First-principles data

| Formula | Symmetry | Theory | Magnetization M [Bohr magnetons per atom] |
|---|---|---|---|
| tetragonal GaSb | I4̄m2, no. 119 | r2SCAN+rVV10 | 0.00 |
| cubic KRbSiF₆ | F4̄3m, no. 216 | r2SCAN | 0.00 |
| hexagonal Pt₃Cd₂O₈ | P6₃mc, no. 186 | r2SCAN | 0.00 |
| tetragonal BiTlF₄ | P4/mmm, no. 123 | r2SCAN | 0.00 |
| Na2H4Te2O7 | P-1 | r2SCAN | 0.00 |
| LiAl3 | P63/mmc | r2SCAN | 0.00 |
| ilmenite NbLiO₃ | - | PBEsol | 0.00 |
| trigonal TiGe₂O₆ | P3̄1m, no. 162 | r2SCAN+rVV10 | 0.00 |
| AlGeO3 | P-31m | r2SCAN+rVV10 | 0.00 |
| triclinic Ni₁₁P₄ | P1, no. 1 | r2SCAN | 0.00 |
| orthorhombic RbBr₂Cl | Pnma, no. 62 | r2SCAN+rVV10 | 0.00 |
| Rh2BeH2 | I4/mmm | r2SCAN | 0.00 |